Task: estimate the r2SCAN+rVV10 result for CsBaVSe4 (P21/m).
Answer: net magnetic moment μ 0.00 μB per atom